Computed values

With r²SCAN+rVV10, we obtain for a neutral Zn vacancy in ZnInAsTe (Pmm2) (Zn-rich) a defect formation energy of 2.53 eV.
With r²SCAN+U, we obtain for the neutral O vacancy in monoclinic MoGd$_2$O$_6$ (O-rich) a defect formation energy of 3.76 eV.
With r2SCAN meta-GGA, we obtain for the neutral Ge vacancy in Ti$_3$GeN$_2$ (P6$_3$/mmc, hexagonal) (Ge-rich) a defect formation energy of 1.30 eV.
Calculations on the neutral Fe vacancy in Co$_4$Fe$_3$Si (I4/mmm, tetragonal) (Fe-rich) with r2SCAN meta-GGA yield a defect formation energy of 1.74 eV.
Calculations on the neutral Ba vacancy in potassium barium orthophosphate (Pnma, orthorhombic) (Ba-rich) with r2SCAN meta-GGA yield a defect formation energy of 10.70 eV.
With r²SCAN+U, we obtain for the neutral Mo vacancy in beta′-molybdic anhydride (Mo-rich) a defect formation energy of 10.39 eV.
With r2SCAN meta-GGA, we obtain for the neutral O vacancy in CdZnC$_2$O$_6$ (R-3, rhombohedral) (O-rich) a defect formation energy of 4.61 eV.
With r2SCAN meta-GGA, we obtain for the neutral Sb vacancy in Rh$_{12}$Na$_2$Sb$_7$ (P-6, hexagonal) (Sb-rich) a defect formation energy of 3.28 eV.
Calculations on the neutral Ti vacancy in Ti$_5$SiSb$_2$ (I4/mcm, tetragonal) (Ti-rich) with GGA-PBEsol yield a defect formation energy of 1.15 eV.
Calculations on the neutral vanadium vacancy in zircon-type lanthanum orthovanadate (V-rich) with r2SCAN meta-GGA yield a defect formation energy of 13.47 eV.
With r²SCAN+rVV10, we obtain for the neutral Te vacancy in Bi$_3$AsTe$_2$ (C2/c, monoclinic) (Te-rich) a defect formation energy of -0.32 eV.
With r2SCAN meta-GGA, we obtain for the neutral Zn vacancy in SnIn$_2$ZnO$_6$ (Ibca, orthorhombic) (Zn-rich) a defect formation energy of 6.59 eV.
Calculations on the neutral Te vacancy in Li$_2$TeCl$_6$ (P321, trigonal) (Te-rich) with r²SCAN+rVV10 yield a defect formation energy of 5.50 eV.
With r²SCAN+rVV10, we obtain for the neutral S vacancy in La$_5$GeS$_4$ (I4/m, tetragonal) (S-rich) a defect formation energy of 5.46 eV.
With r2SCAN meta-GGA, we obtain for a neutral Ga vacancy in RaPd6Ga4 (P-6m2) (Ga-rich) a defect formation energy of 1.04 eV.
With r²SCAN+U, we obtain for the neutral O vacancy in V$_2$Zn$_2$BaO$_8$ (P-3, trigonal) (O-rich) a defect formation energy of 4.55 eV.